Formula; Case; Theory; Remark; Result
anatase titanium dioxide; interstitial H atom next to substitutional N on the O site (H(i)–N(O)), charge 0, atom: Ti with 5 O at 1.89 to 2.01 Å, 1 N at 2.00 Å and 1 H at 2.38 Å, 2.0 Å from the defect; PBEsol ΔSCF on r2SCAN geometries; such values missed their lab check, which had only other elements; Ti 2p binding energy shift with respect to the pristine bulk -0.30 eV
amorphous HfO2 film with TiN(001) top and bottom electrodes and 5.2 × 10¹⁴ cm⁻² of extra oxygen; "Ti atom (bonded to 1 H at 1.78 Å and 6 N at 2.05 to 2.18 Å; bonded to the added H; 2.2 Å into the electrode from the electrode's outer plane) at interstitial H (3.2 Å into the electrode from the electrode's outer plane) in a stack"; LAK ΔSCF on r2SCAN geometries; "atoms' shifts narrowly missed their lab check; one small model of the interface; the stack has a lower, rebuilt form"; Ti 2p chemical shift relative to the same atom in the absence of the defect -0.06 eV